C54-TiSi2 by WC → density of states within about 0.4 eV of the Fermi level 0.376 states/eV per atom
SnSi7C2Ge6 in Imm2, neutral antisite tin on the silicon sublattice (Sn_Si) (next to 2 C and 2 Ge), 32 atoms per supercell by AM05 → density of states within about 0.4 eV of the Fermi level 0.201 states/eV per atom
Ti2RhPtCu2Al2 in P-4m2, gallium dopant on a platinum site (Ga_Pt), 1 of 4 replaced by HSEsol → density of states within about 0.4 eV of the Fermi level 0.310 states/eV per atom
Pb4Si4Ge3C5 in Imm2 by SCAN → density of states within about 0.4 eV of the Fermi level 0.222 states/eV per atom
Mg3FeAl9Si5 in P-62m, cadmium dopant on an aluminum site (Cd_Al) (3-fold site), 1 of 18 replaced by AM05 → density of states within about 0.4 eV of the Fermi level 0.245 states/eV per atom
Cs2Rb2Cd4Sb3As in I4mm by vdW-DF-cx → density of states within about 0.4 eV of the Fermi level 0.123 states/eV per atom
LuAuIn in P31m, Cd substituting for Au (next to 3 In and 6 Lu), 1 in 9 by optPBE-vdW → density of states within about 0.4 eV of the Fermi level 0.327 states/eV per atom
Mg2La8In in C2/m by PBEsol → density of states within about 0.4 eV of the Fermi level 1.173 states/eV per atom, shear modulus (Hill average) 14.62 GPa, Young's modulus (Hill average) 38.44 GPa, Poisson's ratio (Hill average) 0.314, longitudinal speed of sound in a polycrystal 3.003 km/s, transverse speed of sound in a polycrystal 1.563 km/s